Calculated properties

MgBi2O4 (magnesium bismuth oxide) (C2/m, no. 12)
functional: r2SCAN meta-GGA
lowest zone-centre optic mode frequency (negative when imaginary): 60.05 cm⁻¹
⟨ε∞⟩: 4.854
orientationally averaged refractive index in the long-wavelength limit: 2.203

half-Heusler IrTaGe
functional: mTASK
hole effective mass mh* harmonically averaged over directions: 0.607 mₑ

LiRhS2 (lithium rhodium sulfide) (P-3m1, no. 164)
functional: r2SCAN meta-GGA
mean atomic volume: 15.6 Å3/atom

MoCu4Al3 (P4/mmm), on the lattice of MoRu4Al3
functional: DFT-LDA
magnetization M: 0.03 μ_B/atom